DFT results

orthorhombic NiGe in Pnma, (100) surface, 10.6 Å film
functional: SevenNet-l3i5 (machine-learned potential)
surface energy: 1.33 J m-2

chalcopyrite copper gallium selenide, (110) surface, 3.9 Å thick
functional: DFT-r2SCAN
surface energy: 0.36 J m-2

trigonal stannic oxide (SnO₂) in No. 154, (0001) surface, 10.4 Å thick
functional: DFT-PBEsol
surface energy: 0.61 J m-2

wurtzite GaAs in P63mc, (11-20) surface, 8.0 Å film
functional: DFT-PBEsol
surface energy: 0.60 J m-2
expt.: GaAs (zinc-blende, F-43m): surface energy = 0.86 J/m² ((110) face)

orthorhombic YSc₂N₃ in No. 71, (010) surface, 4.7 Å thick
functional: DFT-PBE
surface energy: 0.99 J m-2

trigonal KLiNb₂Se₄ in No. 164, (11-20) surface, 7.0 Å thick
functional: PET-OMat-S (machine-learned potential)
surface energy: 0.81 J m-2

orthorhombic ZrMoP₂ in No. 44, (010) surface, 3.4 Å thick
functional: DFT-PBEsol
surface energy: 2.17 J m-2

ZnGeN2 in P21/c, (010) surface, 12.7 Å film
functional: RPBE
remark: doubtful: it includes the strain energy of another functional's geometry
surface energy: 1.23 J m-2